{"compound": "orthorhombic zinc nickel oxide (ZnNi4O6)", "space_group": "Cmcm", "method": "r2SCAN meta-GGA", "ΔH_f [eV per atom]": -1.2}
{"compound": "ZrAsTe", "space_group": "Immm", "method": "r2SCAN+rVV10", "atomic volume [Å3/atom]": 24}
{"compound": "monoclinic AsSeS", "space_group": "C2/m", "method": "G0W0 with spin-orbit coupling", "calculated VBM–CBM gap [eV]": 0.7}
{"compound": "AgZn3GaS5", "space_group": "C2221", "system": "start: r²SCAN", "method": "derived from DFT (r2SCAN)", "band gap of the r2SCAN starting point for G0W0 [eV]": 2.09}
{"compound": "monoclinic strontium gallate", "space_group": "C2", "method": "DD-RSH-CAM with spin-orbit coupling", "calculated DD-RSH-CAM minimum direct gap minus fundamental gap [eV]": 0.00}
{"compound": "orthorhombic zirconium tantalum phosphide (ZrTaP)", "space_group": "Pnma", "system": "(001) surface", "method": "r2SCAN+rVV10", "γ_surf [J/m2]": 2.5}
{"compound": "rhombohedral rubidium magnesium hydride (Rb2Mg3H8)", "space_group": "R-3m", "method": "r2SCAN meta-GGA", "average E_des (full H2 desorption) [eV per molecule]": 1.04, "theoretical weight loss on complete H2 release [%]": 3.20}
{"compound": "monoclinic WAl4 intermetallic", "space_group": "Cm", "system": "(010) surface", "method": "r2SCAN meta-GGA", "γ_surf [J/m2]": 1.6}
{"compound": "tetragonal scandium titanium nitride (Sc2TiN3)", "space_group": "I4/mmm", "method": "PBEsol+DMFT at 600 K, paramagnetic", "m*/m_band (DMFT)": 1.12, "coefficient of the T-linear electronic heat capacity per formula unit in DMFT [mJ/(mol K²)]": 3.6, "DMFT instantaneous local magnetic moment [Bohr magnetons]": 1.374, "long-time μ_loc (DMFT) [Bohr magnetons]": 0.08, "E_g (DMFT, paramagnetic) [eV]": 0.0}
{"compound": "monoclinic FeSbO2F2", "space_group": "C2/c", "method": "r2SCAN+U", "highest magnetic moment on any atom [Bohr magnetons]": 4.03, "magnetisation μ_0M [T]": 0.00, "energy gain of the FM state over the most stable alternative spin configuration [meV per magnetic atom]": -72}
{"compound": "zinc blende manganese(II) telluride", "system": "(331) surface", "method": "r2SCAN+rVV10", "remark": "may be polar", "γ_surf [J/m2]": 0.6}
{"compound": "orthorhombic iron nickel silicide (FeNiSi)", "space_group": "Pnma", "method": "r2SCAN+DMFT at 600 K with a fixed double counting, paramagnetic", "E_g (DMFT, paramagnetic) [eV]": 0.0, "maximum instantaneous local moment along a single axis (DMFT) [Bohr magnetons]": 2.00, "largest dynamically screened local magnetic moment along a single axis in the paramagnetic phase (DMFT) [Bohr magnetons]": 1.21}
{"compound": "orthorhombic lanthanum rhodium germanide (LaRhGe)", "space_group": "Pnma", "method": "r2SCAN meta-GGA", "K_0 [GPa]": 100}
{"compound": "rhombohedral bismuth magnesium oxide (BiMgO3)", "space_group": "R3", "method": "r2SCAN meta-GGA", "calculated VBM–CBM gap [eV]": 1.2}
{"compound": "hexagonal magnesium diboride", "system": "(10-13) surface", "method": "r2SCAN meta-GGA", "γ_surf [J/m2]": 2.0}
{"compound": "orthorhombic barium rhodium phosphide (BaRh5P3)", "space_group": "Cmcm", "method": "r2SCAN meta-GGA", "magnetization M [μB per atom]": 0.0}
{"compound": "Ruddlesden–Popper Sr3V2O7", "method": "HSE06 hybrid DFT", "atomic volume [Å3/atom]": 12}
{"compound": "tetragonal scandium manganese boride (ScMn2B2)", "space_group": "I4/mmm", "method": "r2SCAN meta-GGA", "K_0 [GPa]": 144}
{"compound": "rhombohedral silver bismuth telluride (Ag3BiTe3)", "space_group": "R-3", "system": "compare: mixture", "method": "PBEsol against the same mixture relaxed again", "formation energy with respect to competing phases (PBEsol) [meV per atom]": 33}
{"compound": "tetragonal CuIn3Sb2Te2", "space_group": "P-4m2", "system": "(001) surface", "method": "r2SCAN+rVV10", "valence band maximum below the vacuum level [eV]": 5.4}
{"compound": "triclinic gallium selenide (GaSe2)", "space_group": "P-1", "method": "an optimally tuned hybrid (PBE-based, with a spin-orbit correction)", "calculated difference between the minimum direct gap and the fundamental gap with the optimally tuned hybrid functional [eV]": 0.03}
{"compound": "orthorhombic Sr3Pd3Ga2 intermetallic", "space_group": "Pnma", "method": "r2SCAN meta-GGA", "modulus of rigidity (G) [GPa]": 20, "tensile modulus [GPa]": 52}
{"compound": "GaAlAsP", "space_group": "R3m", "method": "AFQMC on cohesion (with the RPA's size correction)", "E_coh (AFQMC) [eV per atom]": 3.85}
{"compound": "Zr2Se3S3", "space_group": "Pm", "method": "HSE06 hybrid DFT", "calculated smallest direct gap [eV]": 1.34, "bandgap calculated with spin–orbit coupling (SOC) [eV]": 1.21}